AsP (P21/m), Mg substituting for As, 1 in 16 by r²SCAN+D3(BJ)-ATM => theoretical energy gap between occupied and unoccupied states 0.000 eV
(10-10)-oriented Mn3LaGe2 surface (#194), 7.0 Å film by PBEsol+DMFT => maximum long-time d-shell magnetic moment in the paramagnetic phase 1.371 Bohr magnetons, maximum instantaneous local moment of a d shell 2.475 Bohr magnetons, ratio of the quasiparticle effective mass to the band mass 2.207